Relaxed structures from a DFT study of an ordered monolayer of the carboxylic acid C12H24O2 (R-COOH → RCOO* + ½ H2, R = undecyl) on bare Ni(111)

They can include metastable forms, forms that only their symmetry keeps from distorting, and reference structures, such as a clean host or a free molecule. Many lattices were held, and may come from another functional. Learned potentials proposed many of the starting structures, and made any amorphous part.

A slab (24 C, 46 H, 28 Ni and 4 O atoms, net moment 18.1 μB), relaxed in rev-vdW-DF2 with the first 14 atoms held:
102
Lattice="-8.576 -2.122 0 0 -4.244 0 0 0 42" pbc="T T F"
Ni -6.126 -4.951 1
Ni -3.675 -4.951 1
Ni -7.351 -2.829 1
Ni -4.901 -2.829 1
Ni -2.45 -2.829 1
Ni 0 -2.829 1
Ni -1.225 -0.707 1
Ni -7.351 -5.659 3.001
Ni -6.126 -3.537 3.001
Ni -3.675 -3.537 3.001
Ni -1.225 -3.537 3.001
Ni -4.901 -1.415 3.001
Ni -2.45 -1.415 3.001
Ni 0 -1.415 3.001
Ni -4.92 -4.253 4.989
Ni -7.353 -4.247 5.038
Ni -2.437 -4.24 5.009
Ni -3.68 -2.133 4.982
Ni -6.151 -2.123 5.051
Ni -1.237 -2.112 5.052
Ni -0.002 -0.02 5.067
Ni -3.685 -4.96 6.903
Ni -4.897 -2.841 6.955
Ni -2.475 -2.81 7.038
Ni -0.005 -2.83 6.968
Ni -6.084 -4.972 7.083
Ni -7.349 -2.856 7.16
Ni -1.24 -0.683 7.152
O -2.99 -2.999 8.884
O -5.944 -4.959 9.022
O -7.419 -3.242 9.069
O -1.56 -0.502 9.077
C -2.455 -3.967 9.538
C -6.831 -4.244 9.603
H -8.109 -5.431 10.721
H -3.727 -5.061 10.759
C -3.007 -4.233 10.91
C -7.322 -4.686 10.962
H -3.59 -3.354 11.23
H -7.825 -3.832 11.441
H -5.772 -1.895 11.365
H -1.335 -1.188 11.533
C -6.294 -5.322 11.897
C -1.971 -4.633 11.952
H -5.526 -4.574 12.16
H -1.306 -3.775 12.165
H -7.651 -2.417 12.926
H -3.25 -1.754 13.021
C -6.942 -5.851 13.178
C -2.627 -0.866 13.241
H -7.558 -5.048 13.628
H -3.328 -4.334 13.611
H -5.29 -2.878 13.773
H -0.898 -1.943 13.955
C -5.948 -2.108 14.224
C -1.631 -1.208 14.342
H -5.281 -5.521 14.521
H -1.048 -0.306 14.609
H -7.235 -3.561 15.184
H -2.867 -2.688 15.313
C -6.62 -2.687 15.469
C -2.299 -1.778 15.588
H -7.332 -1.941 15.875
H -3.053 -1.055 15.961
H -4.905 -3.815 16.158
H -0.554 -2.814 16.327
C -5.639 -3.093 16.568
C -1.321 -2.111 16.709
H -5.05 -2.208 16.877
H -0.771 -1.196 17.002
H -6.876 -4.61 17.492
H -2.54 -3.636 17.633
C -6.315 -3.706 17.794
C -1.996 -2.719 17.933
H -7.075 -2.997 18.18
H -2.771 -2.02 18.305
H -4.577 -4.763 18.528
H -0.252 -3.746 18.689
C -5.341 -4.061 18.916
C -1.028 -3.05 19.064
H -4.787 -3.152 19.219
H -0.487 -2.132 19.364
H -6.559 -5.593 19.843
H -2.252 -4.58 19.978
C -6.015 -4.676 20.142
C -1.711 -3.663 20.283
H -6.788 -3.978 20.52
H -2.49 -2.966 20.652
H -4.273 -1.467 20.885
H -8.558 -2.578 21.052
C -5.037 -5.008 21.268
C -0.751 -3.995 21.423
H -4.487 -4.093 21.552
H -0.204 -3.081 21.717
H -6.248 -2.29 22.254
H -1.987 -1.274 22.382
C -5.709 -5.605 22.503
C -1.448 -4.593 22.645
H -6.442 -4.903 22.934
H -2.187 -3.888 23.062
H -4.973 -1.599 23.288
H -0.73 -0.593 23.443

A slab (24 C, 46 H, 28 Ni and 4 O atoms, net moment 18.1 μB), relaxed in rev-vdW-DF2 with the first 14 atoms held:
102
Lattice="-8.576 -2.122 0 0 -4.244 0 0 0 42" pbc="T T F"
Ni -6.126 -4.951 1
Ni -3.675 -4.951 1
Ni -7.351 -2.829 1
Ni -4.901 -2.829 1
Ni -2.45 -2.829 1
Ni 0 -2.829 1
Ni -1.225 -0.707 1
Ni -7.351 -5.659 3.001
Ni -6.126 -3.537 3.001
Ni -3.675 -3.537 3.001
Ni -1.225 -3.537 3.001
Ni -4.901 -1.415 3.001
Ni -2.45 -1.415 3.001
Ni 0 -1.415 3.001
Ni -2.455 -4.257 4.985
Ni -6.129 -2.127 5.039
Ni -3.696 -2.134 4.99
Ni -1.211 -2.12 5.011
Ni -7.353 -4.267 5.069
Ni -4.928 -4.247 5.055
Ni -0.013 -4.237 5.056
Ni -2.459 -2.84 6.906
Ni -3.673 -4.966 6.959
Ni -7.354 -2.834 6.97
Ni -4.858 -2.853 7.091
Ni -1.25 -0.692 7.052
Ni -6.123 -4.982 7.172
Ni -0.014 -2.809 7.16
O -1.759 -0.893 8.907
O -4.714 -2.848 9.035
O -6.194 -5.381 9.085
O -0.327 -2.638 9.092
C -5.603 -2.137 9.62
C -1.224 -1.863 9.558
H -6.869 -3.343 10.726
H -2.492 -2.973 10.765
C -1.781 -2.141 10.932
C -6.098 -2.586 10.981
H -2.377 -1.27 11.252
H -4.537 -4.019 11.418
H -6.623 -1.743 11.454
H -0.119 -3.343 11.582
C -5.078 -3.207 11.938
C -0.756 -2.539 11.99
H -4.324 -2.45 12.215
H -0.09 -1.682 12.205
H -6.43 -4.568 12.953
H -2.048 -3.894 13.063
C -5.742 -3.743 13.214
C -1.425 -3.006 13.283
H -2.127 -2.226 13.64
H -6.38 -2.95 13.65
H -4.077 -4.981 13.852
H -8.28 -6.202 14.028
C -4.759 -4.223 14.287
C -0.441 -3.342 14.401
H -4.114 -3.378 14.595
H -8.436 -4.56 14.668
H -6.036 -5.698 15.231
H -1.685 -0.571 15.378
C -5.442 -4.812 15.525
C -1.12 -3.902 15.65
H -6.173 -4.079 15.92
H -1.877 -3.177 16.012
H -3.722 -1.67 16.249
H -7.957 -2.81 16.418
C -4.473 -5.201 16.644
C -0.152 -4.227 16.787
H -3.901 -4.307 16.96
H -8.183 -5.432 17.082
H -5.707 -2.485 17.561
H -1.378 -1.504 17.714
C -5.158 -1.574 17.866
C -0.838 -0.585 18.012
H -5.928 -5.116 18.245
H -1.617 -4.129 18.376
H -3.421 -2.619 18.63
H -7.676 -3.73 18.795
C -4.194 -1.918 19.004
C -8.456 -3.031 19.158
H -3.648 -1.005 19.309
H -7.92 -2.112 19.461
H -5.417 -3.448 19.932
H -1.112 -2.438 20.069
C -4.878 -2.528 20.228
C -0.577 -1.518 20.375
H -5.655 -1.831 20.597
H -1.359 -0.821 20.733
H -3.142 -3.557 21
H -7.431 -4.673 21.171
C -3.911 -2.851 21.368
C -8.204 -3.966 21.528
H -3.364 -1.933 21.651
H -7.66 -3.05 21.823
H -5.128 -4.371 22.358
H -0.874 -3.36 22.486
C -4.594 -3.438 22.602
C -0.338 -2.432 22.747
H -5.334 -2.734 23.02
H -1.081 -1.725 23.153
H -3.865 -3.666 23.396
H -8.203 -4.792 23.554

A slab (24 C, 46 H, 28 Ni and 4 O atoms, net moment 18.1 μB), relaxed in rev-vdW-DF2 with the first 14 atoms held:
102
Lattice="-8.576 -2.122 0 0 -4.244 0 0 0 42" pbc="T T F"
Ni -6.126 -4.951 1
Ni -3.675 -4.951 1
Ni -7.351 -2.829 1
Ni -4.901 -2.829 1
Ni -2.45 -2.829 1
Ni 0 -2.829 1
Ni -1.225 -0.707 1
Ni -7.351 -5.659 3.001
Ni -6.126 -3.537 3.001
Ni -3.675 -3.537 3.001
Ni -1.225 -3.537 3.001
Ni -4.901 -1.415 3.001
Ni -2.45 -1.415 3.001
Ni 0 -1.415 3.001
Ni -4.905 -4.256 4.977
Ni -7.352 -4.245 5.028
Ni -2.434 -4.237 5.034
Ni -6.148 -2.122 5.019
Ni -3.663 -2.127 4.993
Ni -8.574 -2.141 5.058
Ni -1.235 -2.113 5.062
Ni -3.679 -4.954 6.949
Ni -4.89 -2.836 6.906
Ni -8.568 -4.951 6.966
Ni -6.098 -4.975 7.033
Ni -7.343 -2.853 7.139
Ni -2.491 -2.818 7.1
Ni -1.232 -0.691 7.149
O -5.619 -4.767 8.887
O -2.628 -2.861 9.044
O -7.041 -3.012 9.066
O -1.193 -0.368 9.065
C -6.155 -3.797 9.535
C -1.777 -3.621 9.621
H -4.827 -2.772 10.753
H -0.47 -2.556 10.824
C -5.608 -3.541 10.911
C -1.307 -3.26 11.014
H -5.092 -4.454 11.253
H -0.864 -4.159 11.469
H -7.143 -2.167 11.54
H -2.787 -1.741 11.453
C -6.619 -3.052 11.939
C -2.313 -2.602 11.959
H -7.387 -3.831 12.101
H -3.12 -3.319 12.191
H -0.881 -1.389 13.038
H -5.213 -1.899 13.096
C -5.941 -2.715 13.263
C -1.646 -2.156 13.264
H -5.346 -3.587 13.603
H -1.093 -3.013 13.695
H -3.201 -5.023 13.895
H -7.533 -5.71 14.023
C -2.606 -1.611 14.323
C -6.908 -2.312 14.371
H -7.603 -3.148 14.574
H -3.334 -2.399 14.594
H -1.21 -4.539 15.325
H -5.526 -5.301 15.454
C -1.893 -1.125 15.586
C -6.195 -1.914 15.66
H -5.534 -2.744 15.983
H -1.246 -1.939 15.969
H -3.513 -4.13 16.313
H -7.832 -4.998 16.463
C -2.836 -4.917 16.701
C -7.143 -5.798 16.801
H -7.78 -2.426 17.04
H -3.49 -1.518 16.991
H -1.496 -3.513 17.663
H -5.79 -4.454 17.816
C -2.112 -4.39 17.941
C -6.418 -5.332 18.062
H -1.398 -0.915 18.299
H -5.715 -1.879 18.393
H -3.78 -3.253 18.721
H -8.076 -4.207 18.869
C -3.054 -4.009 19.083
C -7.358 -4.979 19.212
H -3.656 -4.892 19.369
H -7.968 -5.865 19.473
H -1.753 -2.565 20.043
H -6.025 -3.585 20.188
C -2.338 -3.463 20.32
C -6.633 -4.47 20.456
H -1.598 -4.209 20.671
H -5.913 -5.239 20.799
H -4.027 -2.375 21.109
H -8.292 -3.346 21.255
C -3.289 -3.118 21.466
C -7.573 -4.11 21.607
H -3.873 -4.017 21.735
H -8.179 -4.995 21.873
H -2.016 -1.661 22.479
H -6.244 -2.699 22.612
C -2.582 -2.578 22.709
C -6.845 -3.594 22.847
H -1.868 -3.317 23.111
H -6.157 -4.357 23.25
H -3.301 -2.339 23.509
H -7.551 -3.323 23.648

A slab (12 C, 23 H, 16 Ni and 2 O atoms, net moment 10.2 μB), relaxed in rev-vdW-DF2 with the first 8 atoms held:
53
Lattice="-4.9006 0 0 0 -4.244 0 0 0 42" pbc="T T F"
Ni -2.45 -2.829 1
Ni 0 -2.829 1
Ni -3.675 -0.707 1
Ni -1.225 -0.707 1
Ni -3.675 -3.537 3.001
Ni -1.225 -3.537 3.001
Ni -2.45 -1.415 3.001
Ni 0 -1.415 3.001
Ni -4.891 -4.239 5.026
Ni -1.218 -2.136 5.014
Ni -2.458 -0.011 5
Ni -3.692 -2.115 5.053
Ni -1.224 -0.717 6.948
Ni -2.445 -2.835 6.962
Ni -0.023 -2.833 7.132
Ni -3.648 -0.708 7.098
O -3.552 -0.518 9.019
O -0.154 -3.065 9.066
C -4.337 -3.96 9.631
C -4.463 -4.136 11.128
H -2.702 -1.122 11.235
H -0.318 -0.69 11.263
H -4.888 -3.216 11.562
H -2.447 -3.7 11.773
C -3.16 -0.301 11.815
H -1.564 -1.928 13.337
H -4.075 -1.596 13.283
C -3.367 -0.745 13.262
H -3.853 -4.178 13.842
C -2.07 -1.156 13.952
H -1.379 -0.291 13.981
H -2.946 -2.572 15.334
H -0.432 -2.842 15.4
C -2.265 -1.7 15.366
C -0.956 -2.104 16.039
H -2.779 -0.939 15.986
H -0.287 -1.224 16.094
H -1.792 -3.582 17.381
C -1.135 -2.694 17.437
H -4.182 -3.801 17.455
C -4.717 -3.077 18.101
H -1.67 -1.964 18.076
H -4.064 -2.184 18.155
H -0.606 -0.334 19.449
C -4.871 -3.674 19.499
H -3 -0.505 19.497
C -3.535 -4.03 20.147
H -0.513 -2.958 20.147
H -2.899 -3.127 20.182
H -4.294 -1.282 21.542
C -3.674 -0.37 21.551
H -2.695 -0.634 21.98
H -4.155 -3.893 22.233

A slab (12 C, 23 H, 16 Ni and 2 O atoms, net moment 10.6 μB), relaxed in rev-vdW-DF2 with the first 8 atoms held:
53
Lattice="-2.4503 4.244 0 -4.9006 0 0 0 0 42" pbc="T T F"
Ni -4.901 1.415 1
Ni -2.45 1.415 1
Ni -6.126 3.537 1
Ni -3.675 3.537 1
Ni -3.675 0.707 3.001
Ni -1.225 0.707 3.001
Ni -4.901 2.829 3.001
Ni -2.45 2.829 3.001
Ni -0.008 0.007 5.046
Ni -6.121 2.117 5.001
Ni -3.681 2.123 5.034
Ni -4.889 4.238 5.01
Ni -2.45 1.404 6.961
Ni -6.125 3.539 6.951
Ni -4.907 1.412 7.104
Ni -3.66 3.526 7.121
O -5.1 1.646 9.012
O -3.703 3.42 9.056
C -4.5 2.595 9.615
H -1.7 1.643 11.102
C -4.791 2.804 11.085
H -5.256 3.806 11.158
H -3.827 2.89 11.618
H -5.195 0.771 11.703
C -5.695 1.757 11.725
H -2.991 0.951 13.22
C -6.08 2.13 13.157
H -6.585 3.117 13.151
C -2.088 1.112 13.841
H -5.165 2.269 13.766
H -1.574 0.131 13.884
C -2.513 1.528 15.249
H -3.028 2.508 15.199
H -4.322 0.345 15.313
C -3.426 0.518 15.94
H -1.613 1.695 15.872
H -5.359 3.784 15.999
C -3.862 0.947 17.341
H -4.38 1.924 17.28
H -3.219 4.007 17.404
H -2.966 1.121 17.967
C -7.223 4.179 18.031
H -6.703 3.202 18.083
C -0.309 0.347 19.437
H -0.839 1.319 19.391
H -4.555 3.392 19.485
H -4.316 0.519 20.066
H -3.129 2.587 20.14
C -3.659 3.557 20.112
H -2.189 0.658 21.527
C -4.083 3.948 21.526
H -4.732 3.182 21.98
H -3.206 4.078 22.182

A slab (12 C, 23 H, 16 Ni and 2 O atoms, net moment 10.3 μB), relaxed in rev-vdW-DF2 with the first 8 atoms held:
53
Lattice="-4.9006 0 0 0 -4.244 0 0 0 42" pbc="T T F"
Ni -2.45 -2.829 1
Ni 0 -2.829 1
Ni -3.675 -0.707 1
Ni -1.225 -0.707 1
Ni -3.675 -3.537 3.001
Ni -1.225 -3.537 3.001
Ni -2.45 -1.415 3.001
Ni 0 -1.415 3.001
Ni -3.677 -2.109 5.013
Ni -1.222 -2.119 4.996
Ni -2.45 -0.008 5.031
Ni -0.002 -0.013 5.055
Ni -2.444 -2.835 6.946
Ni -4.896 -2.826 6.967
Ni -3.675 -0.681 7.127
Ni -1.22 -0.721 7.107
O -1.365 -1.222 8.983
O -3.55 -0.651 9.071
C -2.483 -1.123 9.592
H -3.284 -2.524 10.933
H -0.777 -2.853 10.96
C -2.581 -1.671 10.999
C -1.258 -2.106 11.62
H -3.095 -0.918 11.624
H -0.569 -1.244 11.651
H -2.104 -3.568 12.978
C -1.442 -2.683 13.024
H -4.489 -3.795 13.065
C -0.131 -3.071 13.704
H -1.973 -1.947 13.66
H -4.378 -2.181 13.776
H -0.96 -0.331 15.023
C -0.323 -3.673 15.097
H -3.346 -0.502 15.166
H -0.888 -2.958 15.727
C -3.916 -4.034 15.797
H -3.281 -3.131 15.878
H -4.743 -1.305 17.104
C -4.115 -0.397 17.186
H -2.233 -1.457 17.269
H -4.692 -3.933 17.812
C -2.809 -0.746 17.894
H -2.181 -4.081 17.97
H -3.631 -2.255 19.212
C -3.006 -1.344 19.286
H -1.127 -2.405 19.367
H -3.582 -0.634 19.912
C -1.696 -1.69 19.991
H -1.068 -0.782 20.057
H -2.515 -3.19 21.348
C -1.901 -2.275 21.387
H -0.942 -2.534 21.865
H -2.419 -1.557 22.045

A slab (12 C, 23 H, 20 Ni and 2 O atoms, net moment 12.8 μB), relaxed in rev-vdW-DF2 with the first 10 atoms held:
57
Lattice="-6.1257 2.122 0 0 -4.244 0 0 0 42" pbc="T T F"
Ni -2.45 -2.829 1
Ni 0 -2.829 1
Ni -3.675 -0.707 1
Ni -1.225 -0.707 1
Ni -4.901 1.415 1
Ni -1.225 -3.537 3.001
Ni -4.901 -1.415 3.001
Ni -2.45 -1.415 3.001
Ni 0 -1.415 3.001
Ni -3.675 0.707 3.001
Ni -3.666 -2.128 5.019
Ni -1.239 -2.116 5.037
Ni -4.898 -0.006 4.992
Ni -0.013 -0.008 5.018
Ni -2.436 0.011 5.062
Ni -6.108 -0.713 6.964
Ni -3.703 -0.707 6.983
Ni -4.903 1.41 6.981
Ni -2.482 -2.825 7.128
Ni -1.208 -0.707 7.117
O -1.004 -0.966 9.028
O -2.489 -2.679 9.066
C -1.665 -1.882 9.63
H -5.915 -1.371 10.724
H -5.359 0.298 10.942
C -1.384 -2.07 11.1
C -6.073 -0.455 11.324
H -2.113 -2.788 11.508
H -1.522 -1.104 11.618
H -4.204 -2.152 12.477
H -3.661 -0.49 12.745
C -5.809 -0.741 12.801
C -4.396 -1.246 13.085
H -0.414 -3.613 13.165
H -5.997 0.175 13.396
H -2.544 -2.966 14.265
H -2.013 -1.302 14.542
C -4.161 -1.56 14.563
H -4.899 -2.318 14.896
C -2.752 -2.062 14.869
H -4.367 -0.655 15.167
H -0.908 -3.781 16.035
C -2.525 -2.38 16.347
H -0.379 -2.118 16.315
C -1.113 -2.88 16.646
H -3.261 1.104 16.676
H -2.732 -1.477 16.954
H -5.38 1.777 17.757
H -4.855 -0.807 18.048
C -0.869 -3.205 18.119
C -5.573 -1.578 18.387
H -1.596 0.272 18.453
H -1.071 -2.306 18.735
C -5.303 -1.919 19.85
H -4.277 -2.295 19.995
H -5.998 1.548 20.211
H -5.431 -1.035 20.496

A slab (12 C, 23 H, 20 Ni and 2 O atoms, net moment 12.8 μB), relaxed in rev-vdW-DF2 with the first 10 atoms held:
57
Lattice="-6.1257 2.122 0 0 -4.244 0 0 0 42" pbc="T T F"
Ni -2.45 -2.829 1
Ni 0 -2.829 1
Ni -3.675 -0.707 1
Ni -1.225 -0.707 1
Ni -4.901 1.415 1
Ni -1.225 -3.537 3.001
Ni -4.901 -1.415 3.001
Ni -2.45 -1.415 3.001
Ni 0 -1.415 3.001
Ni -3.675 0.707 3.001
Ni -3.678 -2.126 4.994
Ni -1.216 -2.113 5.04
Ni -4.91 -0.006 5.012
Ni -2.438 -0.005 5.027
Ni -0.018 -4.234 5.058
Ni -2.466 -2.828 6.984
Ni -3.67 -0.709 6.984
Ni -4.869 1.418 6.969
Ni -6.099 -0.703 7.1
Ni -1.248 -0.704 7.139
O -5.921 -0.479 9.005
O -1.258 -0.871 9.079
C -0.455 -1.698 9.628
H -4.185 0.33 10.789
H -4.731 -2.238 10.955
C -0.191 -1.594 11.107
C -4.869 0.985 11.36
H -0.339 -2.593 11.554
H -0.915 -0.9 11.564
H -2.388 0.765 12.475
H -2.925 -1.829 12.814
C -4.506 0.936 12.842
C -3.067 -2.884 13.119
H -4.66 -0.095 13.216
H -5.2 1.574 13.425
H -0.543 -3.224 14.201
C -2.663 -3.061 14.581
H -1.074 -1.59 14.609
C -1.22 -2.656 14.87
H -2.81 0.125 14.874
H -3.344 -2.474 15.227
H -4.814 -0.932 15.934
C -0.806 -2.89 16.322
H -5.339 0.697 16.365
C -5.488 -0.372 16.612
H -0.951 0.286 16.576
H -1.483 -2.327 16.993
H -2.961 -0.797 17.614
C -5.066 -0.623 18.06
H -3.46 0.821 18.104
H -5.227 -1.691 18.309
C -3.608 -0.252 18.328
H -5.726 -0.051 18.742
C -3.159 -0.551 19.757
H -2.11 -0.255 19.924
H -3.243 -1.627 19.981
H -3.781 -0.011 20.49

A slab (12 C, 23 H, 20 Ni and 2 O atoms, net moment 12.8 μB), relaxed in rev-vdW-DF2 with the first 10 atoms held:
57
Lattice="-6.1257 2.122 0 0 -4.244 0 0 0 42" pbc="T T F"
Ni -2.45 -2.829 1
Ni 0 -2.829 1
Ni -3.675 -0.707 1
Ni -1.225 -0.707 1
Ni -4.901 1.415 1
Ni -1.225 -3.537 3.001
Ni -4.901 -1.415 3.001
Ni -2.45 -1.415 3.001
Ni 0 -1.415 3.001
Ni -3.675 0.707 3.001
Ni -3.69 -2.13 5.013
Ni -1.218 -2.128 5.021
Ni -4.918 0.004 5.033
Ni -2.45 -0.006 4.991
Ni -6.115 -2.11 5.062
Ni -2.457 -2.834 6.98
Ni -3.663 -0.715 6.957
Ni -1.257 -0.708 6.984
Ni -0.038 -2.828 7.137
Ni -4.891 1.412 7.103
O -4.638 1.141 9.001
O -6.112 -0.577 9.08
C -5.26 0.208 9.618
H -2.801 -0.221 10.734
C -4.925 0.012 11.081
H -3.28 -2.826 11.165
H -5.161 -1.033 11.341
C -3.468 0.356 11.404
H -5.612 0.646 11.676
H -0.982 -0.08 12.489
C -3.104 0.072 12.86
H -1.51 -2.714 12.981
H -3.264 -1.001 13.082
C -1.66 0.452 13.186
H -3.79 0.623 13.533
H -5.257 -2.106 14.237
C -1.254 0.145 14.626
H -5.798 -0.504 14.74
H -1.396 -0.935 14.828
C -5.937 -1.585 14.94
H -1.936 0.671 15.323
H -3.397 -2.026 15.961
C -5.512 -1.893 16.375
H -3.931 -0.419 16.456
H -5.648 1.271 16.576
C -4.067 -1.498 16.668
H -0.06 -3.492 17.081
H -1.529 -1.939 17.598
C -3.621 -1.792 18.1
H -2.023 -0.341 18.145
H -3.772 -2.867 18.32
C -2.158 -1.42 18.345
H -4.268 -1.243 18.812
C -1.664 -1.751 19.751
H -0.609 -1.459 19.887
H -1.741 -2.832 19.956
H -2.258 -1.226 20.517
